Simulation summary

Formula; Space group; Case; Theory; Remark; Result
In4Ga3Te6Se; P-1; neutral Te-on-Ga antisite (site 1 of 2), 28-atom cell; r²SCAN; -; "average outward displacement of the defect's nearest neighbors 0.132 Å; greatest distance moved by any host atom 0.153 Å"
BeY₃CrS₇; P6₃; neutral V_S defect (site 3 of 3), 24-atom cell; SCAN0; not the ground state; "computed energy gap between occupied and unoccupied states 2.491 eV; total spin magnetic moment of the cell 8 Bohr magnetons; maximum local spin moment 3.698 Bohr magnetons"
RhCuSe₄; P2/m; (100) surface, 14.4 Å film; r²SCAN; -; surface energy σ 0.47 J/m^2
kesterite copper zinc germanium sulfide; -; Cd_Ge defect, 1 in 4; r2SCAN+D3(BJ); -; energy of substitution 0.58 eV
Ti₂MoC₂Si; P3m1; -; r2SCAN+rVV10; -; density of states within about 0.4 eV of the Fermi energy 0.389 states/eV per atom
SbVS4; C2/m; sheet, 1 layer; r2SCAN+D3(BJ); -; E_f -0.63 eV per atom
SrRuGa; P4/nmm; (101) surface, 7.5 Å film; PBEsol; doubtful; density of states within about 0.2 eV of the Fermi energy 0.537 states/eV per atom
MnFe₄Ni; Amm2; -; PET-OMat-S (machine-learned potential); -; E_f 0.05 eV per atom
RbLiRuF₆; P312; (112̄0) surface, 10.6 Å film; HSE06; -; maximum local spin moment 2.145 Bohr magnetons
alpha-K₃NiO₂; -; -; MVS; -; maximum local spin moment 0.894 Bohr magnetons
CdAl₄As₄Se; R3m; (112̄0) surface, 6.1 Å film; N12-SX; -; computed band gap Eg 1.00 eV
Hf₂Zr₂FeNiAs₂; Pm; -; PBEsol+DMFT; -; computed band gap Eg 0.00 eV
SrAg₅; F4̄3m; neutral V_Ag defect (6-fold site), 24-atom cell; r²SCAN; -; "average outward displacement of the defect's nearest neighbors -0.002 Å; greatest distance moved by any host atom 0.122 Å"
EuPt₂Si₂; C2/m; Sb_Si defect, 1 in 12; r²SCAN; -; energy of substitution 0.66 eV
YTiIr₂Al; I4̄m2; (100) surface, 8.0 Å film; SOGGA; -; surface energy σ 1.90 J/m^2
Ca₅Al₄; C2/m; Si_Al defect (next to 1 Al), 1 in 16; r²SCAN; -; density of states within about 0.4 eV of the Fermi energy 0.641 states/eV per atom
AgCu₇; Cmmm; -; HSE06; -; density of states within about 0.4 eV of the Fermi energy 0.219 states/eV per atom
Hf₃Zr₇Ga₃Sb₃; P6̄2m; -; r²SCAN; -; "lattice constant a 8.284 Å; cell length c 5.678 Å"
Sn2S3Se; P3m1; Al substituting for Sn (next to 6 S), 1 in 8; r2SCAN+rVV10; doubtful; "total spin magnetic moment of the cell 0.000 Bohr magnetons; maximum local spin moment 0.000 Bohr magnetons"
In₅Ga₃Te₂Se₆; Cm; freestanding sheet, 1 layer; HSE06+D3; -; "mean NN distance 2.569 Å; vertical distance between the top and bottom atoms 5.495 Å; lattice constant a 4.004 Å; cell parameter along the b axis 13.83 Å"
MgCu₂SiS₄; Pmn2₁; Ag_Cu defect, 1 in 8; PBEsol; -; energy of substitution 0.44 eV
BaGa₂Ge₂; I4/mmm; (100) surface, 13.4 Å film; PBEsol; -; WF 3.79 eV
chromyl fluoride (CrO₂F₂); P2₁/c; Nb_Cr defect, 1 in 8; r2SCAN+rVV10; doubtful: this method may have relaxed the cell to another structure than the given one; "computed maximum gap around the Fermi energy 1.980 eV; computed energy gap between occupied and unoccupied states 1.980 eV"
MnNi₂Zn; Fm3̄m; Au_Ni defect, 1 in 16; PET-OMat-S (machine-learned potential); -; energy of substitution 0.55 eV
MgY₂HfO₆; P2₁/c; (010) surface, 5.7 Å film; HSE06; -; electron affinity χ 1.98 eV
MgZn₂S₂Te; Imm2; (100) surface, 6.0 Å film; PBEsol; -; VBM depth below vacuum 5.19 eV
FeSeS; P2₁3; (001) surface, 8.3 Å film; HSE06; -; "mean NN distance 2.242 Å; vertical distance between the film's topmost and bottommost nuclei 7.035 Å; shortest interatomic distance d_min 2.217 Å"
SrCaPd₄Sn₂; P6̄m2; In_Sn defect, 1 in 8; SevenNet-l3i5 (machine-learned potential); -; energy of substitution 0.32 eV
L21 ScPd₂In; -; (110) surface, 6.9 Å film; r2SCAN+SOC; -; WF 4.16 eV
BaIrIn2; R3m; (11-20) surface, 9.3 Å film; r²SCAN; -; WF 3.24 eV
Ru₃Ge; P6₃/mmc; -; r²SCAN; -; "second-order elastic constant C44 5.85 GPa; Poisson's ratio (Voigt–Reuss–Hill average) 0.466"
Zr₃PtNi₂Zn₃; P31m; neutral Zr_Ni defect, 27-atom cell; r²SCAN; -; "average outward displacement of the defect's nearest neighbors 0.137 Å; greatest distance moved by any host atom 0.235 Å"